DFT results

GGA-PBE run on TlCs4IBr4 (No. 12) finished: density = 3.95 g cm⁻³, decomposition energy (negative if stable) = 20 meV atom⁻¹, cohesive energy (E_coh) = 2.73 eV/atom